amorphous In-Ga-Zn oxide (In:Ga:Zn = 1:4:1), Zn atom (bonded to 5 O; to 4 O without the defect; 3.78 Å from the defect) at interstitial H (charge -1; as a hydroxyl; nearest metals Ga at 2.4 Å, Zn at 2.5 Å, Zn at 2.5 Å, Ga at 2.8 Å and In at 3.0 Å) by r2SCAN meta-GGA (remark: not checked against measurements; a learned potential made the glass; it may ionize in a larger cell; metals trap two of the electrons, and in HSE06 such forms are almost never as stable as charge +1; without the cell's charged background, about 0.2 eV higher per unit of positive charge; with the core hole its sign may differ) -> initial-state Zn 1s core-level binding energy shift relative to the Zn average in the defect-free film 0.08 eV, initial-state Zn 1s core-level binding energy shift relative to the same atom in the defect-free structure 0.14 eV
amorphous In-Zn oxide (In:Zn = 1:2), Zn atom (bonded to 4 O; 3.80 Å from the defect) at an O vacancy holding one H (charge +1; as H on metal; the missing O was bonded to 2 In and 2 Zn; nearest metals Zn at 1.9 Å, In at 2.1 Å, In at 2.3 Å, Zn at 2.9 Å and Zn at 3.5 Å) by r2SCAN meta-GGA (remark: not checked against measurements; a learned potential made the glass; without the cell's charged background, about 0.2 eV higher per unit of positive charge; with the core hole its sign may differ) -> initial-state Zn 1s core-level binding energy shift relative to the Zn average in the defect-free film 0.08 eV, initial-state Zn 1s core-level binding energy shift relative to the same atom in the defect-free structure 0.04 eV
low-density amorphous InGaZnO4 (4.75 g/cm³), Zn atom (bonded to 4 O; 2.86 Å from the defect) at an O vacancy (charge +2; the missing O was bonded to 1 Ga and 2 Zn; nearest metals Ga at 2.5 Å, Zn at 2.8 Å, Zn at 2.9 Å, In at 3.0 Å and Ga at 3.7 Å) by r2SCAN meta-GGA (remark: not checked against measurements; a learned potential made the glass; without the cell's charged background, about 0.2 eV higher per unit of positive charge; with the core hole its sign may differ) -> initial-state Zn 1s core-level binding energy shift relative to the Zn average in the defect-free film -0.01 eV, initial-state Zn 1s core-level binding energy shift relative to the same atom in the defect-free structure 0.44 eV
amorphous indium gallium zinc oxide with an atomic ratio of In:Ga:Zn = 1:1:2, Zn atom (bonded to 5 O; 2.00 Å from the defect) at an O vacancy holding one H (charge -1; as H on metal; the missing O was bonded to 2 In and 2 Zn; nearest metals In at 1.7 Å, Zn at 1.9 Å, Zn at 2.0 Å, Zn at 2.6 Å and Zn at 3.3 Å) by r2SCAN meta-GGA (remark: not checked against measurements; a learned potential made the glass; it may ionize in a larger cell; metals trap two of the electrons, and in HSE06 such forms are almost never as stable as charge +1; includes a lasting rearrangement of the glass; without the cell's charged background, about 0.2 eV higher per unit of positive charge; with the core hole its sign may differ) -> initial-state Zn 1s core-level binding energy shift relative to the Zn average in the defect-free film 0.17 eV, initial-state Zn 1s core-level binding energy shift relative to the same atom in the defect-free structure 0.00 eV
a-InZnO (In:Zn = 1:5), Zn atom (with a share of the trapped electrons; neighbours O at 1.95 and 2.03 Å; H at 1.78 Å; nearest metal Zn at 2.42 Å; 1.78 Å from the defect) at an O vacancy holding one H (charge -1; as H on metal; the missing O was bonded to 4 Zn; nearest metals Zn at 1.8 Å, Zn at 1.9 Å, Zn at 2.2 Å, Zn at 2.8 Å and Zn at 3.4 Å) by r2SCAN meta-GGA (remark: not checked against measurements; a learned potential made the glass; it may ionize in a larger cell; metals trap two of the electrons, and in HSE06 such forms are almost never as stable as charge +1; without the cell's charged background, about 0.2 eV higher per unit of positive charge; with the core hole its sign may differ) -> initial-state Zn 1s core-level binding energy shift relative to the Zn average in the defect-free film 1.40 eV, initial-state Zn 1s core-level binding energy shift relative to the same atom in the defect-free structure 1.12 eV
a-InZnO (In:Zn = 1:3), Zn atom (bonded to 4 O; 3.66 Å from the defect) at an O vacancy holding two H (charge +2; as one H on metal and a hydroxyl; the missing O was bonded to 1 In and 3 Zn; nearest metals Zn at 1.9 Å, Zn at 1.9 Å, In at 2.4 Å, Zn at 2.5 Å and Zn at 3.0 Å) by r2SCAN meta-GGA (remark: not checked against measurements; a learned potential made the glass; without the cell's charged background, about 0.2 eV higher per unit of positive charge; with the core hole its sign may differ) -> initial-state Zn 1s core-level binding energy shift relative to the Zn average in the defect-free film -0.26 eV, initial-state Zn 1s core-level binding energy shift relative to the same atom in the defect-free structure -0.02 eV
amorphous indium gallium zinc oxide with an atomic ratio of In:Ga:Zn = 1:3:2, Zn atom (neighbours O at 2.01, 2.04, 2.05, 2.19 and 2.33 Å; nearest metal Zn at 2.93 Å; 2.93 Å from the defect) at interstitial H (charge +1; as a hydroxyl; nearest metals Ga at 2.4 Å, Zn at 2.5 Å, Zn at 2.8 Å, Zn at 2.9 Å and Zn at 2.9 Å) by r2SCAN meta-GGA (remark: not checked against measurements; a learned potential made the glass; without the cell's charged background, about 0.2 eV higher per unit of positive charge; with the core hole its sign may differ) -> initial-state Zn 1s core-level binding energy shift relative to the Zn average in the defect-free film 0.43 eV, initial-state Zn 1s core-level binding energy shift relative to the same atom in the defect-free structure 0.26 eV
amorphous indium gallium zinc oxide with an atomic ratio of In:Ga:Zn = 2:1:2, Zn atom (bonded to 4 O; 2.13 Å from the defect) at an O vacancy (charge +2; the missing O was bonded to 3 In and 1 Zn; nearest metals In at 2.1 Å, Zn at 2.1 Å, In at 2.3 Å, In at 2.7 Å and In at 3.3 Å) by r2SCAN meta-GGA (remark: not checked against measurements; a learned potential made the glass; without the cell's charged background, about 0.2 eV higher per unit of positive charge; with the core hole its sign may differ) -> initial-state Zn 1s core-level binding energy shift relative to the Zn average in the defect-free film -0.37 eV, initial-state Zn 1s core-level binding energy shift relative to the same atom in the defect-free structure -0.39 eV
amorphous indium gallium zinc oxide with an atomic ratio of In:Ga:Zn = 5:1:3, Zn atom (bonded to 3 O; to 4 O without the defect; 1.73 Å from the defect) at an O vacancy (charge 0; the missing O was bonded to 1 Ga and 2 Zn; nearest metals Ga at 1.6 Å, Zn at 1.7 Å, Zn at 1.7 Å, Zn at 3.0 Å and Zn at 3.2 Å) by r2SCAN meta-GGA (remark: not checked against measurements; a learned potential made the glass; with the core hole its sign may differ) -> initial-state Zn 1s core-level binding energy shift relative to the Zn average in the defect-free film 0.59 eV, initial-state Zn 1s core-level binding energy shift relative to the same atom in the defect-free structure 0.90 eV
amorphous indium gallium zinc oxide with an atomic ratio of In:Ga:Zn = 2:1:1, Zn atom (bonded to 4 O; 3.15 Å from the defect) at an O vacancy holding two H (charge 0; as two H on metals; the missing O was bonded to 4 In; nearest metals In at 1.9 Å, In at 2.4 Å, In at 2.6 Å, In at 3.5 Å and In at 3.6 Å) by r2SCAN meta-GGA (remark: not checked against measurements; a learned potential made the glass; includes a lasting rearrangement of the glass; with the core hole its sign may differ) -> initial-state Zn 1s core-level binding energy shift relative to the Zn average in the defect-free film -0.01 eV, initial-state Zn 1s core-level binding energy shift relative to the same atom in the defect-free structure -0.09 eV
amorphous indium gallium zinc oxide with an atomic ratio of In:Ga:Zn = 3:1:2, Zn atom (bonded to 5 O; 3.65 Å from the defect) at an O vacancy (charge +2; the missing O was bonded to 1 In and 2 Zn; nearest metals Zn at 2.2 Å, In at 2.6 Å, Zn at 2.9 Å, Zn at 3.2 Å and In at 3.2 Å) by r2SCAN meta-GGA (remark: not checked against measurements; a learned potential made the glass; without the cell's charged background, about 0.2 eV higher per unit of positive charge; with the core hole its sign may differ) -> initial-state Zn 1s core-level binding energy shift relative to the Zn average in the defect-free film 0.04 eV, initial-state Zn 1s core-level binding energy shift relative to the same atom in the defect-free structure 0.10 eV
amorphous indium gallium zinc oxide with an atomic ratio of In:Ga:Zn = 1:2:1, Zn atom (bonded to 5 O; to 4 O without the defect; 3.90 Å from the defect) at an O vacancy holding one H (charge -1; as H on metal; the missing O was bonded to 1 In, 2 Ga and 1 Zn; nearest metals Zn at 1.8 Å, In at 2.2 Å, Ga at 2.4 Å, Ga at 3.1 Å and Zn at 3.4 Å) by r2SCAN meta-GGA (remark: not checked against measurements; a learned potential made the glass; it may ionize in a larger cell; metals trap two of the electrons, and in HSE06 such forms are almost never as stable as charge +1; without the cell's charged background, about 0.2 eV higher per unit of positive charge; with the core hole its sign may differ) -> initial-state Zn 1s core-level binding energy shift relative to the Zn average in the defect-free film 0.00 eV, initial-state Zn 1s core-level binding energy shift relative to the same atom in the defect-free structure -0.41 eV
amorphous indium gallium zinc oxide with an atomic ratio of In:Ga:Zn = 1:3:6, Zn atom (bonded to 4 O; 3.61 Å from the defect) at interstitial H (charge +1; as a hydroxyl; nearest metals Zn at 2.5 Å, Zn at 2.5 Å, In at 2.7 Å, Ga at 2.9 Å and Zn at 3.0 Å) by r2SCAN meta-GGA (remark: not checked against measurements; a learned potential made the glass; the structure isn't a minimum in HSE06; without the cell's charged background, about 0.2 eV higher per unit of positive charge; with the core hole its sign may differ) -> initial-state Zn 1s core-level binding energy shift relative to the Zn average in the defect-free film -0.16 eV, initial-state Zn 1s core-level binding energy shift relative to the same atom in the defect-free structure 0.01 eV
a-GaZnO (Ga:Zn = 1:1), Zn atom (bonded to 5 O; 3.70 Å from the defect) at an O vacancy holding one H (charge -1; as H on metal; the missing O was bonded to 1 Ga and 3 Zn; nearest metals Ga at 1.5 Å, Zn at 1.7 Å, Zn at 1.8 Å, Zn at 2.0 Å and Ga at 3.3 Å) by r2SCAN meta-GGA (remark: not checked against measurements; a learned potential made the glass; metals trap two of the electrons, and in HSE06 such forms are almost never as stable as charge +1; without the cell's charged background, about 0.2 eV higher per unit of positive charge; with the core hole its sign may differ) -> initial-state Zn 1s core-level binding energy shift relative to the Zn average in the defect-free film 0.25 eV, initial-state Zn 1s core-level binding energy shift relative to the same atom in the defect-free structure 0.04 eV
amorphous indium gallium zinc oxide with an atomic ratio of In:Ga:Zn = 1:1:4, Zn atom (bonded to 4 O; 3.45 Å from the defect) at an O vacancy (charge 0; the missing O was bonded to 1 In, 1 Ga and 1 Zn; nearest metals In at 1.1 Å, Zn at 1.8 Å, Ga at 2.9 Å, Zn at 3.1 Å and Zn at 3.3 Å) by r2SCAN meta-GGA (remark: not checked against measurements; a learned potential made the glass; with the core hole its sign may differ) -> initial-state Zn 1s core-level binding energy shift relative to the Zn average in the defect-free film 0.32 eV, initial-state Zn 1s core-level binding energy shift relative to the same atom in the defect-free structure 0.20 eV
a-GaZnO (Ga:Zn = 1:5), Zn atom (bonded to 4 O; 3.73 Å from the defect) at an O vacancy (charge 0; the missing O was bonded to 4 Zn; nearest metals Zn at 1.5 Å, Zn at 1.6 Å, Zn at 2.3 Å, Zn at 2.4 Å and Zn at 3.6 Å) by r2SCAN meta-GGA (remark: not checked against measurements; a learned potential made the glass; with the core hole its sign may differ) -> initial-state Zn 1s core-level binding energy shift relative to the Zn average in the defect-free film -0.10 eV, initial-state Zn 1s core-level binding energy shift relative to the same atom in the defect-free structure -0.06 eV
amorphous indium gallium zinc oxide with an atomic ratio of In:Ga:Zn = 5:1:6, Zn atom (bonded to 4 O; 3.43 Å from the defect) at interstitial H (charge +1; as a hydroxyl; nearest metals Zn at 2.6 Å, In at 2.7 Å, In at 2.7 Å, In at 2.9 Å and Zn at 2.9 Å) by r2SCAN meta-GGA (remark: not checked against measurements; a learned potential made the glass; without the cell's charged background, about 0.2 eV higher per unit of positive charge; with the core hole its sign may differ) -> initial-state Zn 1s core-level binding energy shift relative to the Zn average in the defect-free film -0.31 eV, initial-state Zn 1s core-level binding energy shift relative to the same atom in the defect-free structure 0.01 eV
amorphous indium gallium zinc oxide with an atomic ratio of In:Ga:Zn = 4:2:3, Zn atom (bonded to 4 O; 3.51 Å from the defect) at interstitial H (charge -1; as a hydroxyl; nearest metals Ga at 2.3 Å, Zn at 2.5 Å, Zn at 2.5 Å, Zn at 2.5 Å and Ga at 2.6 Å) by r2SCAN meta-GGA (remark: not checked against measurements; a learned potential made the glass; it may ionize in a larger cell; metals trap two of the electrons, and in HSE06 such forms are almost never as stable as charge +1; without the cell's charged background, about 0.2 eV higher per unit of positive charge; with the core hole its sign may differ) -> initial-state Zn 1s core-level binding energy shift relative to the Zn average in the defect-free film 0.37 eV, initial-state Zn 1s core-level binding energy shift relative to the same atom in the defect-free structure 0.02 eV
amorphous indium gallium zinc oxide with an atomic ratio of In:Ga:Zn = 4:1:1, Zn atom (bonded to 4 O; 2.87 Å from the defect) at an O vacancy holding two H (charge 0; as two H on metals; the missing O was bonded to 3 In and 1 Zn; nearest metals In at 2.1 Å, In at 2.1 Å, In at 2.1 Å, In at 3.3 Å and In at 3.8 Å) by r2SCAN meta-GGA (remark: not checked against measurements; a learned potential made the glass; includes a lasting rearrangement of the glass; with the core hole its sign may differ) -> initial-state Zn 1s core-level binding energy shift relative to the Zn average in the defect-free film -0.20 eV, initial-state Zn 1s core-level binding energy shift relative to the same atom in the defect-free structure -0.19 eV
amorphous In-Ga-Zn oxide (In:Ga:Zn = 2:3:1), Zn atom (bonded to 4 O; 3.82 Å from the defect) at an O vacancy (charge +2; the missing O was bonded to 1 In and 2 Ga; nearest metals Ga at 2.2 Å, In at 2.3 Å, Ga at 2.4 Å, Ga at 3.4 Å and Zn at 3.5 Å) by r2SCAN meta-GGA (remark: not checked against measurements; a learned potential made the glass; without the cell's charged background, about 0.2 eV higher per unit of positive charge; with the core hole its sign may differ) -> initial-state Zn 1s core-level binding energy shift relative to the Zn average in the defect-free film 0.32 eV, initial-state Zn 1s core-level binding energy shift relative to the same atom in the defect-free structure 0.05 eV
a-GaZnO (Ga:Zn = 1:2), Zn atom (bonded to 4 O; 3.65 Å from the defect) at an O vacancy holding one H (charge +1; as H on metal; the missing O was bonded to 2 Ga and 1 Zn; nearest metals Ga at 1.8 Å, Zn at 1.9 Å, Zn at 2.5 Å, Ga at 3.2 Å and Zn at 3.6 Å) by r2SCAN meta-GGA (remark: not checked against measurements; a learned potential made the glass; includes a lasting rearrangement of the glass; without the cell's charged background, about 0.2 eV higher per unit of positive charge; with the core hole its sign may differ) -> initial-state Zn 1s core-level binding energy shift relative to the Zn average in the defect-free film 0.10 eV, initial-state Zn 1s core-level binding energy shift relative to the same atom in the defect-free structure -0.13 eV
amorphous In-Zn oxide (In:Zn = 1:1), Zn atom (neighbours O at 1.87, 1.96, 2.05 and 2.17 Å; nearest metal Zn at 2.96 Å), defect-free, quenched sample 4 by r2SCAN meta-GGA (remark: not checked against measurements; a learned potential made the glass) -> initial-state Zn 1s core-level binding energy shift relative to the Zn average in the defect-free film -0.11 eV
amorphous indium gallium zinc oxide with an atomic ratio of In:Ga:Zn = 2:1:3, Zn atom (neighbours O at 1.87, 2.06 and 2.09 Å; H at 1.61 Å; nearest metal Zn at 2.70 Å; 1.61 Å from the defect) at interstitial H (charge -1; as H on metal; nearest metals Zn at 1.6 Å, Zn at 1.9 Å, Zn at 2.1 Å, Zn at 2.3 Å and Zn at 3.0 Å) by r2SCAN meta-GGA (remark: not checked against measurements; a learned potential made the glass; usually not the lowest form at this charge; without the cell's charged background, about 0.2 eV higher per unit of positive charge; with the core hole its sign may differ) -> initial-state Zn 1s core-level binding energy shift relative to the Zn average in the defect-free film 0.44 eV, initial-state Zn 1s core-level binding energy shift relative to the same atom in the defect-free structure 0.48 eV